{"formula": "Sc,Nb-codoped polar orthorhombic HfO₂ (Pca2₁) with 12.5% Sc and 12.5% Nb on the cation sites", "case": "stress-free, one quasi-random Hf24Sc4Nb4O64 cell, uniform polarization reversal with oxygen crossing the cation planes, through Pbcm", "xc": "LDA", "remark": "not checked against measurements", "switching barrier [meV per formula unit]": 146.1, "energy of the reversed state relative to the start, with the dopants left in place [meV per formula unit]": 1.0, "spontaneous polarization (half the charge switched along c) [μC/cm²]": 66.9}
{"formula": "Zr₂Al₂O₇ in non-crystalline form", "case": "reaction Zr-O + H2O → Zr-OH + H-O of one molecule with one Zr-O bond, at one 2.28 Å bond picked as typical, with the attacked Zr bonded to 8 O, and the leaving O to 2 Al and 2 Zr at angles of 99°, 102° and 135° to the bond, at the transition state", "xc": "r²SCAN+rVV10", "remark": "a learned potential made the glass; other bonds change too; the highest of 2 saddles; the attacked bond doesn't fully break; a higher saddle may lie on the way", "Bader charge of the attacked Zr [e]": 2.65, "Bader charge of the leaving O [e]": -1.51, "Bader charge of the molecule's O [e]": -1.30, "Bader charge of the transferred H [e]": 0.62}
{"formula": "O interstitial in an amorphous In-Ga mixed oxide (In:Ga = 1:5 by moles of metal)", "case": "at a site where it rests at charge 0 as a peroxide ion, with O bonded to Ga at 1.97 Å, Ga at 2.01 Å, and O bonded to Ga at 1.92 Å, Ga at 2.02 Å, Fermi level at the conduction band minimum, against ½O2", "xc": "HISS", "remark": "a learned potential made the glass; not checked against measurements, and a related check on crystals missed; one site in one model", "formation energy (charge 0) [eV]": 0.94, "formation energy (charge -2) [eV]": -2.60}
{"formula": "melt-quenched amorphous InGaZnO₄ (quench rate 270 K/ps)", "case": "O atom (bonded to 2 In and 1 Ga at 1.82 to 2.20 Å), defect-free, quenched sample 2", "xc": "r²SCAN with semicore states", "remark": "such values missed their lab check; a learned potential made the glass", "quadrupole coupling C_Q of ¹⁷O [MHz]": 5.57}